Relaxed structures from a DFT study of these cases:
- C on O's site with added H near the interface of amorphous Al2O3 on amorphous InGaZn4O7
- C on O's site near the interface of amorphous Al2O3 on amorphous InGaZn4O7

They can include metastable forms and reference structures, such as a clean host or a free molecule. Learned potentials proposed many of the starting structures, and made any amorphous part.

A periodic cell (Al52CGa11HIn11O154Zn44, charge +2, net moment 1 μB), relaxed in r2SCAN:
274
Lattice="11 0 0 0 11 0 0 0 25.5228" pbc="T T T"
O 2.155 0.286 -0.002
Al 3.594 1.315 0.012
Zn 0.523 1.298 0.146
Zn 3.554 4.332 0.07
O 5.51 3.899 0.172
Zn 2.366 6.827 0.19
O 8.562 7.731 0.202
Al 10.655 4.57 0.332
Zn 5.052 8.624 0.335
Ga 6.629 0.453 0.454
Zn 10.521 7.872 0.464
In 7.477 5.777 0.645
O 6.998 9.692 0.588
O 3.164 8.773 0.747
Zn 8.597 2.231 1.389
O 5.904 7.2 1.393
O 2.946 5.561 1.452
O 3.912 1.852 1.673
O 10.405 1.493 1.808
O 6.813 1.308 2.069
O 7.723 3.846 2.057
O 10.806 4.445 2.133
In 7.687 8.383 2.132
In 5.656 3.137 2.248
O 0.777 7.601 2.199
Zn 4.426 6.473 2.381
O 8.348 6.448 2.541
Zn 2.352 8.835 2.542
Zn 1.307 5.709 2.568
Zn 10.651 10.818 2.725
Ga 3.01 0.918 2.996
O 1.624 10.619 3.007
Zn 0.311 2.727 3.146
O 9.485 9.271 3.081
O 4.802 4.804 3.333
In 8.968 4.728 3.516
O 3.726 7.86 3.621
Zn 6.232 0.534 3.728
Zn 10.581 7.733 3.722
O 6.918 9.552 3.679
O 4.335 10.882 3.745
O 2.124 2.368 3.811
O 5.326 2.388 4.376
Zn 5.161 8.96 4.389
O 1.865 5.447 4.479
Ga 8.573 10.134 4.56
O 10.19 3.31 4.701
In 3.34 3.831 4.701
O 10.262 0.159 4.753
Zn 5.717 5.663 4.786
O 9.874 6.269 4.871
Zn 1.105 10.415 5.015
Zn 2.571 7.254 5.095
O 0.902 8.445 5.082
O 7.596 0.589 5.245
O 7.56 4.83 5.241
O 6.393 7.29 5.462
Zn 4.347 0.634 5.589
Zn 9.478 1.633 5.844
In 0.248 4.835 5.834
Ga 8.131 6.579 5.801
O 2.495 0.234 6.1
In 6.477 3.086 6.06
O 4.731 4.508 6.121
O 5.075 9.797 6.173
O 8.637 9.243 6.261
O 1.833 3.59 6.643
O 3.412 7.707 6.773
Zn 1.609 1.659 6.932
C 8.872 8.089 6.898
Zn 6.672 10.847 6.866
In 0.089 8.107 6.999
O 5.406 1.496 7.056
Zn 5.48 8.12 7.121
O 8.2 2.404 7.168
H 8.763 4.39 7.27
Zn 3.126 9.657 7.312
O 10.798 1.408 7.503
O 9.663 4.661 7.532
O 0.868 6.201 7.454
Zn 4.815 5.07 7.94
O 1.235 9.441 7.957
O 6.552 4.224 8.32
Zn 2.62 6.825 8.252
O 6.729 9.713 8.425
Zn 9.94 2.804 8.498
Ga 2.045 3.841 8.493
Zn 4.283 1.229 8.607
O 5.518 6.826 8.569
Zn 0.245 10.912 8.675
Zn 7.052 2.391 8.764
O 2.596 2.125 8.893
Zn 10.584 5.707 8.937
O 3.959 10.353 8.963
O 3.242 5.066 9.116
In 8.393 8.705 9.082
Zn 7.032 5.693 9.346
O 0.453 3.96 9.457
O 9.613 10.296 9.656
O 5.787 1.495 9.925
O 2.758 7.633 9.99
O 8.717 2.286 10.051
Zn 5.758 10.294 10.092
O 7.834 7.083 10.247
O 10.685 7.056 10.239
Zn 4.889 7.428 10.248
O 1.211 0.079 10.363
In 2.874 9.735 10.679
Ga 8.672 0.51 10.765
In 2.2 1.79 11.021
Ga 1.306 7.261 11.071
O 6.632 3.975 11.324
Zn 3.531 5.104 11.262
O 4.809 8.991 11.323
O 7.3 10.466 11.285
Ga 5.44 2.487 11.417
Ga 8.397 3.538 11.423
Zn 0.457 4.414 11.428
Zn 10.821 10.038 11.427
O 3.764 3.223 11.543
O 9.576 4.908 11.643
Zn 9.131 7.012 11.678
O 3.582 0.418 11.801
O 4.99 6.221 11.869
O 1.274 8.847 11.971
O 1.776 5.743 12.061
O 9.842 0.537 12.159
O 0.783 2.712 12.23
O 9.487 8.727 12.556
Zn 6.465 5.397 12.788
O 8.446 2.577 12.998
Zn 4.806 7.908 12.993
Zn 7.803 9.664 12.985
O 5.682 1.645 13.134
Ga 10.249 2.018 13.212
Al 4.176 0.532 13.427
O 8.073 6.284 13.521
Zn 0.086 8.601 13.647
Zn 9.708 5.322 13.743
O 3.051 7.532 13.847
Al 2.044 6.071 14.038
Zn 4.339 3.275 14.089
O 0.23 6.679 14.143
O 6.44 8.368 14.061
Ga 7.073 2.418 14.216
Zn 1.653 2.655 14.188
O 2.754 4.42 14.22
O 3.265 1.644 14.335
O 6.21 4.118 14.31
O 4.282 9.967 14.316
O 10.48 3.733 14.359
O 0.265 1.243 14.456
O 7.255 10.693 14.581
O 1.284 9.622 14.806
Al 7.635 7.329 14.94
Al 2.905 8.908 14.938
Al 5.849 9.784 15.245
Al 0.4 10.969 15.575
O 7.811 1.899 15.809
O 9.148 7.796 15.785
O 1.779 6.004 15.925
O 9.732 10.407 15.94
Al 8.157 0.19 15.997
O 4.336 5.708 15.991
Al 0.142 6.745 15.998
O 4.636 3.26 16.147
Al 10.758 3.775 16.092
Al 2.952 4.458 16.139
Al 5.903 4.807 16.058
O 1.494 3.251 16.233
O 6.823 6.403 16.167
O 5.361 0.166 16.535
O 10.105 5.416 16.543
O 3.216 8.401 16.584
O 6.455 8.918 16.676
O 7.4 4.176 16.972
O 0.361 8.204 17.042
Al 9.752 8.958 16.969
O 0.918 0.514 17.079
Al 4.855 1.787 17.104
O 9.857 2.874 17.237
Al 3.546 6.499 17.419
Al 1.624 1.99 17.521
Al 8.581 5.356 17.539
Al 7.962 2.553 17.557
O 7.756 0.023 17.733
Al 6.444 7.464 17.774
Al 1.944 8.648 17.825
O 3.296 1.534 17.919
O 3.059 4.736 17.912
Al 6.1 10.256 17.977
O 6.175 2.344 18.209
O 5.063 6.526 18.414
O 7.811 6.607 18.53
O 2.439 7.191 18.619
O 9.479 9.417 18.659
O 2.239 10.028 18.836
O 1.103 2.935 18.91
O 5.952 8.811 19.043
O 8.797 1.906 19.103
Al 10.215 3.068 19.102
O 9.182 4.57 19.086
Al 8.95 0.139 19.245
Al 3.335 0.348 19.247
O 5.099 0.143 19.312
Al 2.505 4.181 19.47
Al 5.737 3.096 19.725
O 6.462 4.689 20.049
O 3.932 3.098 20.095
O 1.129 5.283 20.056
Al 8.184 5.611 20.144
Al 5.195 5.925 20.076
O 0.725 8.399 20.131
Al 9.997 8.492 20.06
O 10.671 0.241 20.255
Al 2.013 6.949 20.323
Al 1.182 10.134 20.409
O 9.331 6.98 20.462
Al 5.021 8.64 20.549
O 7.75 10.791 20.547
O 3.568 5.571 20.626
O 2.437 0.422 20.785
Al 6.104 0.343 20.864
O 10.54 3.023 20.94
O 3.291 8.327 20.965
O 5.896 2.067 21.152
O 5.843 7.162 21.18
Al 0.564 4.365 21.423
O 9.509 9.171 21.642
O 5.275 9.98 21.639
Al 10.734 1.419 21.665
Al 4.24 2.619 21.841
O 8.362 5.531 22.018
O 2.173 3.762 22.061
O 1.812 6.614 22.131
Al 9.009 7.282 22.184
Al 8.392 10.467 22.222
O 0.938 10.053 22.361
O 9.22 1.115 22.51
Al 3.274 5.33 22.505
Al 2.335 0.306 22.576
Al 2.948 8.069 22.727
O 3.945 1.137 22.773
O 4.694 4.074 22.808
O 1.05 1.6 22.947
O 6.817 0.312 22.973
O 10.778 4.801 22.975
O 7.623 7.914 23.018
Al 5.955 7.221 23.074
O 4.187 6.832 23.161
Al 8.935 4.572 23.341
O 10.406 7.478 23.282
O 7.532 3.369 23.396
Al 10.596 9.295 23.376
Al 5.051 10.546 23.366
Al 7.88 1.65 23.524
O 3.239 9.832 23.483
Al 0.778 6.349 23.644
Al 1.623 3.252 23.773
O 8.948 9.935 23.895
Al 6.018 4.205 23.983
O 2.283 5.101 24.113
O 5.745 8.868 24.077
O 6.503 5.87 24.197
O 1.894 7.862 24.192
Al 7.708 8.858 24.568
O 3.004 2.715 24.745
Al 2.087 9.542 24.999
O 5.022 0.377 25.07
O 0.381 3.147 25.113
O 9.046 4.732 25.125
O 0.267 9.522 25.106
O 8.004 1.435 25.247
O 0.351 6.136 25.447

A periodic cell (Al52CGa11HIn11O154Zn44, charge +1, net moment 2 μB), relaxed in r2SCAN:
274
Lattice="11 0 0 0 11 0 0 0 25.5228" pbc="T T T"
Al 3.622 1.342 0.023
Zn 3.569 4.389 0.039
Zn 0.553 1.316 0.158
O 5.525 3.905 0.168
O 8.558 7.731 0.154
Al 10.683 4.567 0.349
Zn 2.243 6.948 0.382
Zn 10.51 7.886 0.415
Zn 5.087 8.609 0.364
Ga 6.648 0.477 0.486
O 7.005 9.708 0.57
In 7.544 5.786 0.65
O 3.211 8.829 0.781
Zn 8.617 2.279 1.397
O 2.994 5.58 1.449
O 5.995 7.176 1.422
O 3.957 1.869 1.683
O 10.431 1.538 1.798
O 7.753 3.942 2.047
O 6.867 1.343 2.091
O 10.858 4.45 2.144
O 0.896 7.573 2.097
In 7.748 8.416 2.099
In 5.695 3.174 2.264
Zn 4.468 6.485 2.394
O 8.644 6.547 2.534
Zn 1.372 5.665 2.607
Zn 2.394 8.872 2.612
Zn 10.708 10.859 2.706
O 9.56 9.319 2.921
Ga 3.077 0.952 3.028
O 1.688 10.675 2.988
Zn 0.349 2.732 3.156
O 4.846 4.838 3.359
Zn 10.517 7.664 3.513
In 8.983 4.767 3.58
O 3.811 7.887 3.627
O 6.986 9.57 3.633
Zn 6.319 0.58 3.801
O 2.176 2.396 3.836
O 4.398 10.941 3.802
O 5.485 2.453 4.361
Zn 5.29 8.94 4.399
O 1.935 5.439 4.488
Ga 8.681 10.018 4.56
O 10.327 0.138 4.731
O 10.198 3.294 4.676
In 3.409 3.836 4.732
Zn 5.787 5.669 4.826
O 0.982 8.429 4.826
O 9.964 6.31 4.962
Zn 1.135 10.394 5.004
Zn 2.611 7.273 5.075
O 7.724 0.478 5.275
O 7.617 4.896 5.261
O 6.396 7.327 5.487
Zn 4.339 0.503 5.68
Zn 9.469 1.581 5.837
In 0.312 4.799 5.814
Ga 8.176 6.816 5.834
O 8.96 8.648 5.784
In 6.49 3.151 6.12
O 2.471 0.197 6.166
O 4.747 4.556 6.16
O 5.241 9.802 6.161
In 10.841 8.053 6.56
O 1.873 3.586 6.659
O 3.354 7.779 6.787
Zn 6.747 10.92 6.904
O 5.358 1.518 7.043
Zn 1.589 1.662 6.956
H 8.912 4.428 6.956
Zn 5.368 8.162 7.129
O 8.129 2.275 7.198
O 9.776 4.438 7.401
O 0.791 6.307 7.35
Zn 2.845 9.613 7.416
O 10.773 1.393 7.501
O 0.886 9.377 7.692
C 8.762 6.967 7.767
Zn 4.809 5.095 8.012
Zn 2.496 6.87 8.239
O 6.567 4.242 8.296
Zn 9.863 2.768 8.483
Ga 2.003 3.864 8.518
O 5.537 6.867 8.525
O 6.857 9.847 8.494
Zn 4.221 1.2 8.575
Zn 0.164 10.854 8.637
Zn 6.995 2.405 8.806
Zn 10.438 5.829 8.762
O 2.547 2.139 8.906
Zn 7.288 5.898 8.865
O 3.895 10.316 8.92
O 3.2 5.111 9.106
In 8.436 8.684 9.098
O 0.39 4.078 9.411
O 9.585 10.281 9.718
O 5.693 1.492 9.921
O 2.543 7.677 9.948
O 8.672 2.276 10.063
Zn 5.758 10.327 10.093
O 1.229 0 10.278
O 10.527 6.995 10.3
O 7.546 7.156 10.373
Zn 5.472 7.382 10.38
In 2.897 9.645 10.69
Ga 8.64 0.511 10.799
In 2.147 1.74 11.006
Ga 1.167 7.26 11.067
Zn 3.487 5.146 11.213
O 4.845 8.95 11.288
Ga 5.352 2.465 11.431
Ga 8.326 3.515 11.437
O 6.559 3.901 11.393
Zn 0.386 4.436 11.36
Zn 10.831 10.045 11.415
O 7.22 10.584 11.382
O 3.684 3.225 11.529
O 9.497 4.878 11.678
Zn 8.992 7.004 11.692
O 3.524 0.368 11.819
O 4.957 6.203 11.914
O 1.214 8.832 12.014
O 9.872 0.544 12.14
O 1.718 5.751 12.059
O 0.743 2.727 12.192
O 9.408 8.723 12.578
Zn 6.427 5.35 12.803
O 8.416 2.53 13.01
Zn 4.754 7.895 12.996
Zn 7.752 9.669 13.002
O 5.608 1.638 13.164
Ga 10.231 2.027 13.201
Al 4.114 0.524 13.445
O 8.025 6.274 13.539
Zn 9.681 5.323 13.723
Zn 0.016 8.609 13.654
O 3.013 7.533 13.852
Al 2 6.069 14.003
Zn 4.311 3.262 14.103
O 0.188 6.684 14.149
O 6.393 8.37 14.076
Ga 7.038 2.385 14.218
Zn 1.618 2.691 14.155
O 2.737 4.428 14.218
O 3.204 1.643 14.346
O 6.195 4.094 14.34
O 4.238 9.966 14.336
O 10.465 3.741 14.357
O 0.245 1.261 14.456
O 7.216 10.699 14.604
O 1.242 9.619 14.822
Al 7.602 7.333 14.943
Al 2.861 8.901 14.946
Al 5.81 9.783 15.256
Al 0.381 10.987 15.574
O 7.788 1.898 15.824
O 9.111 7.813 15.793
O 1.754 6.003 15.912
O 9.714 10.419 15.95
Al 8.133 0.189 16.009
O 4.324 5.713 15.995
Al 0.126 6.744 15.996
Al 10.741 3.783 16.088
Al 2.925 4.475 16.133
Al 5.886 4.803 16.066
O 1.476 3.262 16.235
O 4.611 3.261 16.16
O 6.811 6.401 16.183
O 10.085 5.422 16.547
O 5.335 0.167 16.552
O 3.189 8.396 16.589
O 6.419 8.917 16.686
O 7.383 4.18 16.991
Al 9.739 8.964 16.97
O 0.902 0.527 17.081
Al 4.841 1.793 17.115
O 0.34 8.194 17.055
O 9.844 2.883 17.238
Al 3.543 6.505 17.425
Al 1.615 2.002 17.518
Al 8.566 5.363 17.544
Al 7.953 2.559 17.558
O 7.74 0.011 17.745
Al 6.436 7.465 17.78
Al 1.925 8.645 17.838
O 3.284 1.54 17.93
O 3.041 4.748 17.91
Al 6.083 10.254 17.986
O 6.168 2.341 18.215
O 5.059 6.523 18.418
O 7.806 6.615 18.542
O 2.442 7.197 18.633
O 9.481 9.425 18.664
O 2.232 10.033 18.837
O 1.096 2.946 18.911
O 8.792 1.907 19.102
Al 10.209 3.074 19.102
O 9.179 4.577 19.091
O 5.949 8.812 19.054
Al 8.945 0.141 19.248
O 5.092 0.142 19.325
Al 3.33 0.351 19.25
Al 2.506 4.189 19.473
Al 5.742 3.099 19.732
O 3.94 3.109 20.09
O 6.468 4.692 20.056
O 1.136 5.293 20.07
Al 5.201 5.926 20.08
O 0.733 8.406 20.131
Al 10.005 8.499 20.061
Al 8.19 5.622 20.153
O 10.676 0.248 20.257
Al 2.026 6.958 20.338
Al 1.186 10.141 20.418
O 9.339 6.989 20.464
O 3.574 5.579 20.628
Al 5.029 8.643 20.565
O 7.752 10.794 20.554
O 2.443 0.428 20.789
Al 6.106 0.346 20.874
O 10.54 3.026 20.939
O 3.303 8.334 20.981
O 5.897 2.07 21.156
O 5.857 7.161 21.178
Al 0.576 4.358 21.426
O 9.53 9.182 21.643
Al 10.743 1.424 21.668
O 5.289 9.981 21.655
Al 4.235 2.63 21.844
O 2.197 3.75 22.043
O 8.381 5.539 22.025
O 1.832 6.633 22.143
Al 9.034 7.288 22.191
Al 8.405 10.47 22.225
O 0.953 10.06 22.358
O 9.231 1.119 22.513
Al 3.289 5.332 22.508
Al 2.347 0.312 22.584
O 3.955 1.142 22.773
O 4.713 4.081 22.806
Al 2.973 8.063 22.755
O 1.061 1.609 22.943
O 6.833 0.313 22.983
O 10.794 4.801 22.969
O 7.633 7.939 22.99
Al 5.976 7.215 23.073
O 4.213 6.823 23.155
Al 8.959 4.569 23.342
O 10.439 7.485 23.283
O 7.551 3.372 23.391
Al 10.617 9.305 23.373
Al 5.065 10.553 23.383
Al 7.895 1.653 23.536
O 3.256 9.835 23.489
Al 0.823 6.347 23.664
Al 1.646 3.262 23.774
O 8.966 9.939 23.895
Al 6.039 4.213 23.988
O 2.281 5.086 24.09
O 5.754 8.857 24.086
O 6.541 5.875 24.192
O 1.941 7.852 24.237
Al 7.702 8.875 24.547
O 3.031 2.736 24.749
Al 2.124 9.557 25.014
O 5.048 0.401 25.075
O 0.404 3.155 25.109
O 9.075 4.714 25.127
O 0.297 9.531 25.094
O 8.022 1.454 25.259
O 0.343 6.135 25.435
O 2.181 0.311 25.496

A periodic cell (Al52CGa11HIn11O154Zn44, charge +4, net moment 1 μB), relaxed in r2SCAN:
274
Lattice="11 0 0 0 11 0 0 0 25.5228" pbc="T T T"
O 2.221 0.309 0.019
Al 3.662 1.338 0.006
Zn 3.648 4.356 0.047
Zn 0.589 1.338 0.084
O 5.642 3.961 0.145
Zn 2.473 6.821 0.133
Al 10.683 4.612 0.321
O 8.577 7.632 0.329
Zn 5.107 8.639 0.343
Zn 10.597 7.9 0.439
Ga 6.704 0.49 0.501
In 7.37 5.712 0.476
O 7.052 9.713 0.613
O 3.236 8.779 0.737
Zn 8.657 2.386 1.349
O 3.06 5.584 1.433
O 6.017 7.167 1.379
O 4.012 1.905 1.665
O 10.452 1.612 1.759
O 7.811 4.097 2.03
O 6.926 1.404 2.116
O 10.803 4.56 2.147
O 0.861 7.629 2.149
In 5.747 3.191 2.241
In 7.721 8.43 2.154
Zn 4.513 6.496 2.399
Zn 1.402 5.757 2.51
Zn 2.428 8.877 2.525
Zn 10.722 10.886 2.556
O 9.571 9.373 2.921
O 1.685 10.672 2.939
Ga 3.078 0.958 2.959
Zn 0.326 2.746 3.155
O 4.979 4.85 3.344
In 9.077 4.882 3.539
O 8.107 6.793 3.457
O 3.818 7.902 3.59
Zn 10.691 7.883 3.651
O 7.001 9.635 3.717
O 4.38 10.916 3.75
Zn 6.286 0.59 3.78
O 2.163 2.398 3.777
O 5.334 2.398 4.395
O 2.069 5.484 4.397
Zn 5.231 8.984 4.405
Ga 8.73 10.229 4.516
O 10.328 0.328 4.63
In 3.477 3.813 4.587
O 10.245 3.418 4.718
Zn 5.808 5.679 4.892
O 10.14 6.353 4.936
Zn 1.12 10.499 4.914
O 1.035 8.527 4.98
Zn 2.676 7.333 5.075
O 7.579 4.534 5.191
Ga 8.118 7.315 5.266
O 7.687 0.586 5.373
Zn 4.302 0.526 5.631
O 6.293 7.356 5.579
In 0.496 4.886 5.683
O 9.031 8.861 5.744
Zn 9.468 1.697 5.852
H 8.139 4.607 5.981
O 4.718 4.532 6.114
O 2.449 0.196 6.154
In 6.352 3.02 6.192
O 5.08 9.774 6.181
O 1.824 3.565 6.644
In 10.821 8.095 6.66
O 3.352 7.707 6.839
Zn 1.551 1.643 6.938
Zn 6.68 10.744 6.864
O 5.398 1.394 7.109
C 8.791 6.586 7.198
O 8.272 2.582 7.254
Zn 5.399 8.139 7.258
O 0.661 6.219 7.401
Zn 2.904 9.602 7.355
O 10.748 1.331 7.496
O 8.819 5.577 7.844
Zn 4.612 5.086 7.944
O 0.976 9.243 7.873
Zn 2.368 6.896 8.253
O 6.249 4.083 8.389
O 6.675 9.551 8.397
Zn 9.836 2.671 8.528
Ga 1.912 3.818 8.493
Zn 4.197 1.222 8.615
O 5.422 6.753 8.637
Zn 0.155 10.78 8.634
Zn 6.994 2.36 8.808
O 2.502 2.12 8.901
O 3.829 10.335 8.947
Zn 10.624 5.802 9.021
O 3.021 5.109 9.116
O 0.2 3.95 9.299
Zn 6.786 5.53 9.505
In 8.091 8.779 9.656
O 9.53 10.273 9.656
O 5.735 1.396 9.963
O 2.641 7.649 10.007
O 8.621 2.234 10.104
Zn 5.602 10.303 10.072
O 1.133 0.028 10.323
Zn 4.717 7.375 10.269
O 7.73 6.92 10.367
O 10.606 7.079 10.363
In 2.8 9.711 10.723
Ga 8.624 0.487 10.8
In 2.133 1.736 11.019
Ga 1.241 7.269 11.16
O 7.31 10.243 11.173
O 6.577 3.971 11.304
Zn 3.45 5.062 11.3
O 4.753 8.968 11.311
Ga 5.377 2.469 11.415
Zn 0.377 4.392 11.421
O 3.697 3.182 11.468
Ga 8.338 3.515 11.466
Zn 10.778 10.025 11.453
O 9.527 4.861 11.681
O 3.523 0.389 11.808
Zn 9.073 6.906 11.784
O 4.916 6.181 11.889
O 1.23 8.863 12.04
O 1.705 5.702 12.059
O 9.738 0.473 12.221
O 0.687 2.675 12.159
O 9.426 8.695 12.548
Zn 6.406 5.391 12.822
O 8.4 2.545 13.02
Zn 4.778 7.891 13.007
Zn 7.784 9.633 13.038
O 5.659 1.604 13.104
Ga 10.206 1.989 13.233
Al 4.141 0.514 13.429
O 8.04 6.245 13.562
Zn 0.005 8.592 13.694
Zn 9.666 5.274 13.829
O 3.01 7.51 13.831
Al 2 6.051 14.049
Zn 4.32 3.268 14.145
O 0.184 6.659 14.136
O 6.417 8.355 14.062
Ga 7.025 2.376 14.236
Zn 1.623 2.646 14.197
O 2.722 4.401 14.208
O 3.247 1.647 14.322
O 6.18 4.088 14.314
O 4.253 9.949 14.316
O 0.294 1.187 14.396
O 10.473 3.675 14.37
O 7.218 10.703 14.571
O 1.248 9.586 14.829
Al 2.872 8.88 14.937
Al 7.612 7.325 14.968
Al 5.819 9.781 15.258
Al 0.385 10.957 15.574
O 7.796 1.886 15.816
O 9.149 7.789 15.781
O 1.735 5.982 15.912
O 9.71 10.394 15.926
Al 8.135 0.175 16.002
O 4.313 5.697 15.979
Al 0.107 6.741 16.003
Al 10.749 3.752 16.111
Al 2.916 4.466 16.146
Al 5.884 4.793 16.082
O 1.484 3.234 16.24
O 4.633 3.249 16.17
O 6.795 6.392 16.176
O 5.356 0.153 16.542
O 10.076 5.392 16.516
O 3.208 8.382 16.579
O 6.495 8.919 16.664
O 7.39 4.16 16.985
Al 9.745 8.956 16.981
O 0.893 0.515 17.075
Al 4.854 1.778 17.127
O 0.347 8.187 17.061
O 9.845 2.855 17.253
Al 3.562 6.502 17.427
Al 1.618 1.976 17.534
Al 7.955 2.53 17.573
Al 8.58 5.329 17.552
O 7.759 0.038 17.745
Al 6.458 7.458 17.774
Al 1.938 8.644 17.83
O 3.291 1.522 17.926
O 3.048 4.747 17.907
Al 6.114 10.253 17.981
O 6.174 2.332 18.227
O 5.08 6.512 18.406
O 7.828 6.603 18.523
O 2.454 7.196 18.625
O 9.487 9.433 18.669
O 2.239 10.033 18.835
O 1.102 2.934 18.918
O 5.961 8.805 19.03
O 8.793 1.91 19.135
Al 10.215 3.061 19.124
O 9.206 4.574 19.098
O 5.107 0.126 19.318
Al 8.964 0.146 19.265
Al 3.345 0.34 19.252
Al 2.511 4.18 19.46
Al 5.75 3.107 19.737
O 3.939 3.112 20.081
O 6.483 4.698 20.064
O 1.153 5.282 20.068
Al 8.209 5.624 20.147
Al 5.22 5.938 20.076
O 0.74 8.404 20.142
Al 10.013 8.516 20.072
O 10.697 0.241 20.272
Al 2.031 6.956 20.325
Al 1.208 10.135 20.419
O 9.328 7.012 20.464
Al 5.036 8.666 20.544
O 3.594 5.596 20.63
O 7.772 10.789 20.572
O 2.466 0.429 20.798
Al 6.123 0.348 20.856
O 10.557 3.015 20.968
O 3.308 8.358 20.96
O 5.888 2.064 21.156
O 5.872 7.188 21.17
Al 0.6 4.351 21.426
Al 10.771 1.409 21.688
O 9.542 9.18 21.675
O 5.316 9.987 21.659
Al 4.218 2.62 21.826
O 8.418 5.528 22.012
O 2.215 3.757 22.068
O 1.839 6.635 22.133
Al 9.047 7.282 22.195
Al 8.41 10.459 22.253
O 0.978 10.057 22.376
O 9.271 1.087 22.55
Al 3.309 5.358 22.49
Al 2.373 0.31 22.591
Al 2.967 8.101 22.72
O 3.971 1.152 22.806
O 4.705 4.074 22.777
O 6.859 0.315 23.01
O 1.084 1.605 22.991
O 10.836 4.805 22.981
Al 5.974 7.254 23.04
O 7.67 7.89 23.062
O 4.209 6.871 23.155
Al 9.005 4.548 23.304
O 10.433 7.487 23.311
O 7.588 3.36 23.357
Al 10.629 9.308 23.383
Al 5.103 10.566 23.384
Al 7.927 1.645 23.539
O 3.287 9.848 23.5
Al 0.816 6.367 23.64
Al 1.678 3.286 23.785
Al 6.061 4.181 23.882
O 8.975 9.912 23.943
O 2.343 5.129 24.111
O 6.493 5.855 24.086
O 5.803 8.875 24.098
O 1.92 7.891 24.194
Al 7.742 8.832 24.604
O 3.065 2.747 24.761
Al 2.14 9.563 25.007
O 5.098 0.397 25.103
O 0.443 3.202 25.13
O 9.073 4.736 25.097
O 0.312 9.561 25.12
O 8.047 1.492 25.272
O 0.404 6.156 25.445
